At the rev-vdW-DF2 level, HfCp2Cl2 adsorbed on bare Co(0001) (coverage 1.19 per nm², intact) shows a minimum Hf-Co distance between adsorbate Hf and surface Co of 3.03 angstrom.
According to vdW-DF2, HfCl4 on the bare CoSi2(111) surface, terminated by a complete Si-Co-Si trilayer (coverage 0.91 per nm², intact) (remark: at best metastable, as a reacted form is lower in r2SCAN+rVV10) has a minimum Hf-Co distance between adsorbate Hf and surface Co of 2.78 angstrom.